{"compound": "LaOsO5", "space_group": "C2/c", "method": "r²SCAN shifted to the HSE06 gap", "calculated offset of the absorption onset above the band gap [eV]": 0.19, "photon energy hν at the 10 per micron onset of direct absorption [eV]": 2.14, "optical absorption coefficient for vertical transitions at a wavelength of 589 nm [per μm]": 2.6, "ideal solar cell efficiency for a 0.5 μm thick absorber with direct absorption only [%]": 17.9}
{"compound": "WMoSe₃S", "space_group": "P6̄m2", "method": "r²SCAN+rVV10 shifted to the HSE06 gap", "calculated offset of the absorption onset above the band gap [eV]": 0.85, "photon energy hν at the 10 per micron onset of direct absorption [eV]": 2.07, "optical absorption coefficient for vertical transitions at a wavelength of 589 nm [per μm]": 11, "ideal solar cell efficiency for a 0.5 μm thick absorber with direct absorption only [%]": 12.4}
{"compound": "TlAgOsCl6", "space_group": "C2", "method": "r²SCAN+rVV10 shifted to the HSE06 gap", "calculated offset of the absorption onset above the band gap [eV]": 0.06, "photon energy hν at the 10 per micron onset of direct absorption [eV]": 2.19, "optical absorption coefficient for vertical transitions at a wavelength of 589 nm [per μm]": 2.3, "ideal solar cell efficiency for a 0.5 μm thick absorber with direct absorption only [%]": 29.3}
{"compound": "Cu2GeTeS2", "space_group": "Imm2", "method": "r²SCAN shifted to the HSE06 gap", "calculated offset of the absorption onset above the band gap [eV]": 0.32, "photon energy hν at the 10 per micron onset of direct absorption [eV]": 2.00, "optical absorption coefficient for vertical transitions at a wavelength of 589 nm [per μm]": 15, "ideal solar cell efficiency for a 0.5 μm thick absorber with direct absorption only [%]": 22.7}
{"compound": "thallium bismuth indium chloride Tl₂BiInCl₆", "space_group": "R3", "method": "r²SCAN shifted to the HSE06 gap + spin-orbit coupling", "calculated offset of the absorption onset above the band gap [eV]": 0.07, "photon energy hν at the 10 per micron onset of direct absorption [eV]": 2.53, "optical absorption coefficient for vertical transitions at a wavelength of 589 nm [per μm]": 0.00, "ideal solar cell efficiency for a 0.5 μm thick absorber with direct absorption only [%]": 17.3}
{"compound": "Na3Th2PuN6", "space_group": "C2/m", "method": "r²SCAN shifted to the HSE06 gap", "calculated offset of the absorption onset above the band gap [eV]": 0.43, "photon energy hν at the 10 per micron onset of direct absorption [eV]": 2.30, "optical absorption coefficient for vertical transitions at a wavelength of 589 nm [per μm]": 5.4, "ideal solar cell efficiency for a 0.5 μm thick absorber with direct absorption only [%]": 18.0}
{"compound": "silver uranium bromide AgUBr₆", "space_group": "C2", "method": "r²SCAN+rVV10 shifted to the HSE06 gap", "calculated offset of the absorption onset above the band gap [eV]": 0.02, "photon energy hν at the 10 per micron onset of direct absorption [eV]": 2.38, "optical absorption coefficient for vertical transitions at a wavelength of 589 nm [per μm]": 0.00, "ideal solar cell efficiency for a 0.5 μm thick absorber with direct absorption only [%]": 15.7}
{"compound": "strontium silver phosphide Sr₂AgP", "space_group": "R3̄m", "method": "r²SCAN+rVV10 shifted to the HSE06 gap", "calculated offset of the absorption onset above the band gap [eV]": 0.26, "photon energy hν at the 10 per micron onset of direct absorption [eV]": 1.75, "optical absorption coefficient for vertical transitions at a wavelength of 589 nm [per μm]": 24, "ideal solar cell efficiency for a 0.5 μm thick absorber with direct absorption only [%]": 25.1}
{"compound": "Sr₂FeScAsO₃", "space_group": "P4/nmm", "method": "r²SCAN shifted to the HSE06 gap", "calculated offset of the absorption onset above the band gap [eV]": 0.00, "photon energy hν at the 10 per micron onset of direct absorption [eV]": 2.17, "optical absorption coefficient for vertical transitions at a wavelength of 589 nm [per μm]": 5.2, "ideal solar cell efficiency for a 0.5 μm thick absorber with direct absorption only [%]": 31.8}
{"compound": "CaPH", "space_group": "P2₁/m", "method": "r²SCAN shifted to the HSE06 gap", "calculated offset of the absorption onset above the band gap [eV]": 1.36, "photon energy hν at the 10 per micron onset of direct absorption [eV]": 2.81, "optical absorption coefficient for vertical transitions at a wavelength of 589 nm [per μm]": 0.22, "ideal solar cell efficiency for a 0.5 μm thick absorber with direct absorption only [%]": 7.3}
{"compound": "TaS₂BrCl", "space_group": "P1̄", "method": "r²SCAN+rVV10 shifted to the HSE06 gap", "calculated offset of the absorption onset above the band gap [eV]": 0.34, "photon energy hν at the 10 per micron onset of direct absorption [eV]": 4.05, "optical absorption coefficient for vertical transitions at a wavelength of 589 nm [per μm]": 0.00, "ideal solar cell efficiency for a 0.5 μm thick absorber with direct absorption only [%]": 8.8}
{"compound": "Ce2N2Se", "space_group": "P63/mmc", "method": "r²SCAN shifted to the HSE06 gap", "calculated offset of the absorption onset above the band gap [eV]": 0.22, "photon energy hν at the 10 per micron onset of direct absorption [eV]": 2.18, "optical absorption coefficient for vertical transitions at a wavelength of 589 nm [per μm]": 1.1, "ideal solar cell efficiency for a 0.5 μm thick absorber with direct absorption only [%]": 19.9}